Calculated properties

| Formula | Symmetry | Functional | Result | expt. |
|---|---|---|---|---|
| strontium metatantalate | P4/mmm | HSE06 | calculated band-gap energy 3.63 eV | SrTa2O6 (phase not stated): band gap = 4.4 eV (powder) |
| La$_2$Zn$_6$In | P$\bar{3}$m1 | r2SCAN | C$_{11}$ 89.8 GPa; C$_{12}$ 53.1 GPa; C$_{13}$ 53.7 GPa; C$_{33}$ 110 GPa; C$_{44}$ 34.9 GPa; C$_{14}$ 15.7 GPa | - |
| Ca$_2$HfTiN$_4$ | P2/m | r2SCAN | EFG tensor eigenvalue V$_{zz}$ for Hf 7.41 ×10²¹ V/m²; EFG asymmetry parameter η at the Hf site 0.01; absolute value of eQV_zz/h at the hafnium nucleus 604 MHz; max. NQR freq. (Hf) 129 MHz; EFG tensor eigenvalue V$_{zz}$ for Ti 0.95 ×10²¹ V/m²; EFG asymmetry parameter η at the Ti site 0.91 | - |
| Hg$_4$Te$_3$S | P$\bar{4}$m2 | r2SCAN+rVV10 | calculated density 7.82 g/cm^3 | - |